Nd$_2$Ti$_2$O$_5$S$_2$ [I4/mmm, tetragonal], aluminum substituting for titanium ($\mathrm{Al_{Ti}}$) by HSE06 (remark: 4f levels left out) → ε(0/−) − E$_v$ 0.00 eV, E$_c$ − ε(0/−) 2.03 eV
Ba$_2$AsSe$_3$Br [Pnma, orthorhombic], antisite selenium on the arsenic sublattice ($\mathrm{Se_{As}}$) by HSE06 → ε(+/−) − E$_v$ 1.34 eV, E$_c$ − ε(+/−) 1.25 eV, ε(−/3−) − E$_v$ 2.11 eV, E$_c$ − ε(−/3−) 0.48 eV
Sr2(CN2)Cl2 [C2/m], Si on N's site by DD-RSH-CAM (remark: further charges may be stable) → ε(3+/+) − E$_v$ 3.01 eV, E$_c$ − ε(3+/+) 4.11 eV, ε(+/0) − E$_v$ 3.17 eV, E$_c$ − ε(+/0) 3.95 eV, ε(0/−) − E$_v$ 4.31 eV, E$_c$ − ε(0/−) 2.81 eV
TiSnO$_4$ [Cmmm, orthorhombic], vacant oxygen site ($\mathrm{Va_{O}}$), Wyckoff 4j, x = 0, y = 0.19, z = 0.5 by DD-RSH-CAM (remark: further charges may be stable; By its imaginary polar vibration the perfect crystal would distort at 0 K, and these numbers are for the undistorted form) → ε(2+/0) − E$_v$ 3.55 eV, E$_c$ − ε(2+/0) 0.94 eV
AgAlO2 [Pna21], F on O's site, site 4a at 0.12 0.17 0.44 by r2SCAN with HSE06 band edges → ε(+/0) − E$_v$ 2.32 eV, E$_c$ − ε(+/0) 0.07 eV
α-Si3N4 [P31c], interstitial H by HSE06 → ε(+/−) − E$_v$ 3.50 eV, E$_c$ − ε(+/−) 2.63 eV
Zn$_3$O(SO$_4$)$_2$ [P2$_1$/m, monoclinic], oxygen self-interstitial ($\mathrm{O_{i}}$) by DD-RSH-CAM → ε(2+/+) − E$_v$ 1.34 eV, E$_c$ − ε(2+/+) 7.00 eV, ε(+/0) − E$_v$ 2.59 eV, E$_c$ − ε(+/0) 5.75 eV, ε(0/2−) − E$_v$ 5.09 eV, E$_c$ − ε(0/2−) 3.25 eV
AgCuZnSnTe$_4$ [I-4, tetragonal], vacant copper site ($\mathrm{Va_{Cu}}$) by r2SCAN+rVV10 with HSE06 band edges → ε(0/−) − E$_v$ 0.06 eV, E$_c$ − ε(0/−) 0.38 eV
MgNb$_2$O$_6$ [Pbcn, orthorhombic], antisite niobium on the magnesium sublattice ($\mathrm{Nb_{Mg}}$) by DD-RSH-CAM → ε(0/−) − E$_v$ 5.11 eV, E$_c$ − ε(0/−) 1.42 eV, ε(−/2−) − E$_v$ 5.20 eV, E$_c$ − ε(−/2−) 1.34 eV, ε(2−/3−) − E$_v$ 5.32 eV, E$_c$ − ε(2−/3−) 1.21 eV
4H-SiC, hydrogen in an interstitial position neighboring nitrogen in an interstitial position ($\mathrm{H_{i}}$–$\mathrm{N_{i}}$) by HSE06 → ε(+/0) − E$_v$ 0.62 eV, E$_c$ − ε(+/0) 2.52 eV
sphalerite ZnSe, indium substituting for zinc neighboring a vacant zinc site ($\mathrm{In_{Zn}}$–$\mathrm{Va_{Zn}}$) by HSE06 → ε(0/−) − E$_v$ 0.39 eV, E$_c$ − ε(0/−) 2.03 eV
h-BN, cadmium substituting for boron ($\mathrm{Cd_{B}}$) by r2SCAN+rVV10 with HSE06 band edges (remark: further charges may be stable) → ε(0/−) − E$_v$ 3.03 eV, E$_c$ − ε(0/−) 2.49 eV